DFT results

When polar Pca2₁ orthorhombic Hf₀.₅Zr₀.₅O₂ (ε = +3% (biaxial), (111) film, Hf₁₆Zr₁₆O₆₄ SQS supercell, uniform P reversal, spacer and polar layers trading places) is calculated with r2SCAN+rVV10 (remark: not checked against measurements; another path to the same state is lower), the switching barrier is 52.6 meV per formula unit.

We ran DFT-LDA on Pca2₁ ZrO₂ with 9.38% Pb on cation sites, compensated by vacancies on 4.69% of O sites (no applied stress, one quasirandom Zr₂₉Pb₃O₆₁ supercell, lowest-energy route found for polarity inversion of 32 f.u., path unconstrained) (remark: not checked against measurements) and found that its switching barrier is 38.4 meV per formula unit.

We ran HSE06 on r2SCAN+rVV10 geometries on Pca2₁ HfO₂ with 3.12% Mn on cation sites, compensated by vacancies on 1.56% of O sites (zero stress, one Hf₃₁MnO₆₃ SQS supercell, coherent switching, oxygen moving across the cation planes, Pbcm pathway) (remark: not checked against measurements) and found that its switching barrier is 190.4 meV per formula unit.

We ran DFT (r2SCAN) on the polar Pca2₁ phase of ZrO₂ with 6.25 cat.% Y and 6.25 cat.% Nb (stress-free, one SQS (Zr₂₈Y₂Nb₂O₆₄), homogeneous switching, polar layers become spacers and spacers become polar) (remark: not checked against measurements) and found that its switching barrier is 31.1 meV per formula unit, its energy of the reversed state relative to the start, with the dopants left in place is -1.5 meV per formula unit and its spontaneous polarization (half the charge switched along c) is 51.0 μC/cm².

When wurtzite AlN with Si on 12.5% of the cation sites and compensating vacancies on 4.17% of the cation sites (stress-free, one quasi-random Al40Si6N48 cell, uniform polarization reversal through the layered hexagonal structure) is calculated with r2SCAN+rVV10 (remark: not checked against measurements), the switching barrier is 222.6 meV per formula unit, the energy of the reversed state relative to the start, with the dopants left in place is 12.0 meV per formula unit and the spontaneous polarization (half the charge switched along c) is 137.0 μC/cm².

When w-GaN:Sc with Sc at 8.33% of cation sites (film orientation (0001), +2% biaxial strain, single quasi-random Ga₄₄Sc₄N₄₈ supercell, lowest unconstrained path located for switching 48 formula units) is calculated with DFT-LDA (remark: not checked against measurements), the switching barrier is 100.8 meV per formula unit.

We ran r2SCAN+rVV10 on wurtzite GaN with La on 8.33% of the cation sites ((0001) film at +3% biaxial strain, one quasi-random Ga44La4N48 cell, lowest unconstrained path found for polarization reversal in 48 formula units) (remark: not checked against measurements) and found that its switching barrier is 77.0 meV per formula unit.

We ran DFT (r2SCAN) on polar orthorhombic (Pca21) HfO2 with Ce on 6.25% of the cation sites ((111) film at +1% biaxial strain, one quasi-random Hf30Ce2O64 cell, lowest unconstrained path found for polarization reversal in 32 formula units) (remark: not checked against measurements) and found that its switching barrier is 63.8 meV per formula unit.

We ran DFT (PBEsol) on polar orthorhombic (Pca21) HfO2 with Fe on 6.25% of the cation sites and compensating vacancies on 1.56% of the O sites (stress-free, one quasi-random Hf30Fe2O63 cell, lowest unconstrained path found for polarization reversal in 32 formula units) (remark: not checked against measurements) and found that its switching barrier is 43.7 meV per formula unit.

When polar orthorhombic (Pca21) ZrO2 with Fe on 18.8% of the cation sites and compensating vacancies on 4.69% of the O sites (stress-free, one quasi-random Zr26Fe6O61 cell, uniform polarization reversal with oxygen crossing the cation planes, through Pbcm) is calculated with DFT-LDA (remark: not checked against measurements), the switching barrier is 112.7 meV per formula unit and the energy of the reversed state relative to the start, with the dopants left in place is 24.0 meV per formula unit.

When polar orthorhombic (Pca21) HfO2 with Fe on 18.8% of the cation sites and compensating vacancies on 4.69% of the O sites (stress-free, one quasi-random Hf26Fe6O61 cell, uniform polarization reversal with oxygen crossing the cation planes, through Pbcm) is calculated with DFT-LDA (remark: not checked against measurements; an electronic state is unsure), the switching barrier is 153.0 meV per formula unit and the energy of the reversed state relative to the start, with the dopants left in place is 10.6 meV per formula unit.

When polar orthorhombic (Pca21) HfO2 with Ca on 3.12% of the cation sites and compensating vacancies on 1.56% of the O sites ((001) film at +2% biaxial strain, one quasi-random Hf31CaO63 cell, lowest unconstrained path found for polarization reversal in 32 formula units) is calculated with DFT (r2SCAN) (remark: not checked against measurements; the path passes a structure below both polar states; its saddle is one of uniform reversal), the switching barrier is 11.0 meV per formula unit.

We ran HSE06 on r2SCAN+rVV10 geometries on the polar Pca2₁ phase of HfO₂ with 3.12 cat.% Sc and 3.12 cat.% Nb (zero stress, one Hf₃₀ScNbO₆₄ SQS supercell, coherent switching, oxygen moving across the cation planes, Pbcm pathway) (remark: not checked against measurements) and found that its switching barrier is 195.4 meV per formula unit.

We ran DFT (PBEsol) on polar Pca2₁ orthorhombic HfO₂ ((001) thin film, -1% epitaxial strain, lowest unconstrained path found for ferroelectric switching of 32 f.u.) (remark: not checked against measurements) and found that its switching barrier is 32.8 meV per formula unit.

When polar orthorhombic (Pca21) ZrO2 with Ca on 3.12% of the cation sites and compensating vacancies on 1.56% of the O sites ((001) film at -3% biaxial strain, one quasi-random Zr31CaO63 cell, uniform polarization reversal with the polar and spacer layers swapping roles) is calculated with DFT-LDA (remark: not checked against measurements), the switching barrier is 41.4 meV per formula unit, the energy of the reversed state relative to the start, with the dopants left in place is 27.2 meV per formula unit and the spontaneous polarization (half the charge switched along c) is 58.4 μC/cm².

When Pca2_1 Hf₀.₅Zr₀.₅O₂:Ge with 6.25% Ge on the cation sublattice and 1.56% uncompensated O vacancies on the O sublattice (stress-free, one SQS (Hf₁₅Zr₁₅Ge₂O₆₃), homogeneous switching, polar layers become spacers and spacers become polar) is calculated with HSE06 on r2SCAN+rVV10 geometries (remark: not checked against measurements; may be too low, as this method's own top may lie elsewhere; another path to the same state is lower), the switching barrier is 33.2 meV per formula unit.

We ran HSE06 on r2SCAN+rVV10 geometries on Pca2₁ ZrO₂ with 6.25% Gd on cation sites, compensated by vacancies on 1.56% of O sites (ε = 0% (biaxial), (001) film, Zr₃₀Gd₂O₆₃ SQS supercell, uniform P reversal along the tetragonal-mediated path) (remark: not checked against measurements) and found that its switching barrier is 27.2 meV per formula unit.

When wurtzite AlN with Zn on 6.25% of the cation sites and Mo on 2.08% of the cation sites (stress-free, one quasi-random Al44Zn3MoN48 cell, lowest unconstrained path found for polarization reversal in 48 formula units) is calculated with HSE06 on r2SCAN+rVV10 geometries (remark: not checked against measurements), the switching barrier is 77.9 meV per formula unit.

We ran DFT-LDA on wurtzite Al0.83Sc0.17N with In on 12.5% of the cation sites (stress-free, one quasi-random Al34Sc8In6N48 cell, uniform polarization reversal through the layered hexagonal structure) (remark: not checked against measurements) and found that its switching barrier is 158.2 meV per formula unit, its energy of the reversed state relative to the start, with the dopants left in place is 2.7 meV per formula unit and its spontaneous polarization (half the charge switched along c) is 122.8 μC/cm².

We ran DFT (PBEsol) on w-AlN:Sc with Sc at 27.1% of cation sites ((0001)-oriented film at -1% epitaxial strain, biaxial, one Al₃₅Sc₁₃N₄₈ special quasirandom structure, uniform switching through the hexagonal layered (h-BN-type) phase) (remark: not checked against measurements) and found that its switching barrier is 303.5 meV per formula unit and its energy of the reversed state relative to the start, with the dopants left in place is 2.6 meV per formula unit.

When polar orthorhombic (Pca21) HfO2 with Al on 12.5% of the cation sites and compensating vacancies on 3.12% of the O sites, with the dopants filling adjacent cation planes in turn, normal to the polar phase's b axis (stress-free, Hf28Al4O62 cell, uniform polarization reversal through the tetragonal structure) is calculated with r2SCAN+rVV10 (remark: not checked against measurements; the tetragonal structure is distorted), the switching barrier is 77.3 meV per formula unit, the energy of the reversed state relative to the start, with the dopants left in place is 52.9 meV per formula unit and the spontaneous polarization (half the charge switched along c) is 42.1 μC/cm².

When Ta/N co-substituted polar orthorhombic ZrO₂, Ta at 12.5% of the cation sublattice and N at 6.25% of the anion sublattice (zero stress, one Zr₂₈Ta₄O₆₀N₄ SQS supercell, coherent switching path through the t-phase) is calculated with DFT-LDA (remark: not checked against measurements), the switching barrier is 47.0 meV per formula unit, the energy of the reversed state relative to the start, with the dopants left in place is 1.0 meV per formula unit and the spontaneous polarization (half the charge switched along c) is 57.0 μC/cm².

We ran HSE06 on r2SCAN+rVV10 geometries on wurtzite AlN co-doped with Mg (8.33% of cation sites) and Ti (8.33% of cation sites) (no applied stress, one quasirandom Al₄₀Mg₄Ti₄N₄₈ supercell, lowest-energy route found for polarity inversion of 48 f.u., path unconstrained) (remark: not checked against measurements) and found that its switching barrier is 75.8 meV per formula unit.

When polar orthorhombic (Pca21) Hf0.25Zr0.75O2 with uncompensated vacancies on 3.12% of the O sites (stress-free, one quasi-random Zr24Hf8O62 cell, uniform polarization reversal through the tetragonal structure) is calculated with DFT (r2SCAN) (remark: not checked against measurements), the switching barrier is 51.3 meV per formula unit, the energy of the reversed state relative to the start, with the dopants left in place is 1.1 meV per formula unit and the spontaneous polarization (half the charge switched along c) is 53.6 μC/cm².

When wurtzite Al0.67Sc0.33N with La on 16.7% of the cation sites ((0001) film at +2% biaxial strain, one quasi-random Al24Sc16La8N48 cell, uniform polarization reversal through the layered hexagonal structure) is calculated with DFT (r2SCAN) (remark: not checked against measurements), the switching barrier is 183.6 meV per formula unit, the energy of the reversed state relative to the start, with the dopants left in place is 8.2 meV per formula unit and the spontaneous polarization (half the charge switched along c) is 84.0 μC/cm².

When charge-compensated Y/Ga co-doped polar orthorhombic Hf₀.₅Zr₀.₅O₂ (Pca2_1) with Y on 3.12% and Ga on 3.12% of cation sites and vacancies on 1.56% of O sites (zero stress, one Hf₁₅Zr₁₅YGaO₆₃ SQS supercell, coherent switching path through the t-phase) is calculated with HSE06 on r2SCAN+rVV10 geometries (remark: not checked against measurements), the switching barrier is 38.6 meV per formula unit.

We ran DFT (PBEsol) on w-Al₀.₇₅Sc₀.₂₅N:Y with Y at 8.33% of cation sites (film orientation (0001), +2% biaxial strain, single quasi-random Al₃₂Sc₁₂Y₄N₄₈ supercell, lowest unconstrained path located for switching 48 formula units) (remark: not checked against measurements) and found that its switching barrier is 48.4 meV per formula unit.

We ran DFT (r2SCAN) on the polar Pca2₁ phase of ZrO₂ with 6.25 cat.% Y and 6.25 cat.% Ta (film orientation (001), -2% biaxial strain, single quasi-random Zr₂₈Y₂Ta₂O₆₄ supercell, lowest unconstrained path located for switching 32 formula units) (remark: not checked against measurements) and found that its switching barrier is 31.1 meV per formula unit.

When the polar Pca2₁ phase of Hf₀.₅Zr₀.₅O₂ with 6.25 cat.% La and 6.25 cat.% Ta (stress-free, one SQS (Hf₁₄Zr₁₄La₂Ta₂O₆₄), homogeneous switching, polar layers become spacers and spacers become polar) is calculated with DFT (r2SCAN) (remark: not checked against measurements; another path to the same state is lower), the switching barrier is 47.1 meV per formula unit.

When Ti-doped polar orthorhombic Hf₀.₅Zr₀.₅O₂ (Pca2₁) with Ti on 3.12% of cation sites (stress-free, one SQS (Zr₁₆Hf₁₅TiO₆₄), homogeneous switching, polar layers become spacers and spacers become polar) is calculated with DFT (r2SCAN) (remark: not checked against measurements; another path to the same state is lower), the switching barrier is 60.6 meV per formula unit.

When wurtzite Ga0.75Sc0.25N with La on 8.33% of the cation sites (stress-free, one quasi-random Ga32Sc12La4N48 cell, uniform polarization reversal through the layered hexagonal structure) is calculated with DFT (PBEsol) (remark: not checked against measurements), the switching barrier is 230.2 meV per formula unit, the energy of the reversed state relative to the start, with the dopants left in place is 10.7 meV per formula unit and the spontaneous polarization (half the charge switched along c) is 112.9 μC/cm².

When polar orthorhombic (Pca21) ZrO2 with Ti on 6.25% of the cation sites ((001) film at -2% biaxial strain, one quasi-random Zr30Ti2O64 cell, uniform polarization reversal with the polar and spacer layers swapping roles) is calculated with r2SCAN+rVV10 (remark: not checked against measurements), the switching barrier is 46.7 meV per formula unit, the energy of the reversed state relative to the start, with the dopants left in place is 0.0 meV per formula unit and the spontaneous polarization (half the charge switched along c) is 61.3 μC/cm².